Computed values

Al-doped monoclinic ZrO₂ (P21/c) with Al on 6.25% of cation sites and charge-compensating vacancies on 1.56% of O sites, Zr₃₀Al₂O₆₃ SQS supercell, one configuration, matched to the polar phase's (111) plane at +3% biaxial strain, own lowest-energy orientation / r2SCAN+rVV10 / crystallographic density: 5.784 g/cc / effective phonon frequency of the polar modes: 334 1/cm
Ge-substituted Hf₀.₅Zr₀.₅O₂ with the tetragonal P42/nmc structure and an Ge cation fraction of 6.25%, Hf₁₅Zr₁₅Ge₂O₆₄ SQS supercell, one configuration, matched to the polar phase's (111) plane at -3% biaxial strain, own lowest-energy orientation / r2SCAN+rVV10 (remark: the tetragonal cell is distorted, and is tetragonal only on average) / crystallographic density: 8.139 g/cc / effective phonon frequency of the polar modes: 264 1/cm
La-doped tetragonal (P42/nmc) Hf₀.₅Zr₀.₅O₂ with La on 12.5% of cation sites and compensating vacancies on 3.12% of O sites, Hf₁₄Zr₁₄La₄O₆₂ SQS supercell, one configuration, matched to the polar phase's (111) plane at 0% biaxial strain, own lowest-energy orientation / r2SCAN+rVV10 (remark: the tetragonal cell is distorted, and is tetragonal only on average) / crystallographic density: 7.981 g/cc / effective phonon frequency of the polar modes: 247 1/cm
Al-doped tetragonal (P42/nmc) Hf₀.₅Zr₀.₅O₂ with Al on 6.25% of cation sites and compensating vacancies on 1.56% of O sites, Hf₁₅Zr₁₅Al₂O₆₃ SQS supercell, one configuration, matched to the polar phase's (111) plane at -3% biaxial strain, own lowest-energy orientation / r2SCAN+rVV10 (remark: the tetragonal cell is distorted, and is tetragonal only on average) / crystallographic density: 7.931 g/cc / effective phonon frequency of the polar modes: 279 1/cm